- K2Li2HfTe4 [C2/m]: PET-OMAD-S+D3(BJ) (machine-learned potential) mean atomic volume 27.0 Å³/atom
- ordered Mg$_{0.6}$Hg$_{0.2}$Zn$_{0.2}$S [R3m, No. 160]: DFT-r2SCAN heat of formation -1.21 eV atom⁻¹
- C$_{28}$H$_{14}$Br$_2$N$_4$ [P$\bar{1}$, No. 2]: M06-SX computed min. direct gap 0.481 eV
- SbAsTe$_3$ [Pm, No. 6], Pm atomic arrangement with 50% mixed pairs: Hartree-Fock (remark: doubtful: it includes the strain energy of another functional's geometry) relative energy E$_{rel}$ (reference: P21/m ordering) -13.15 meV/atom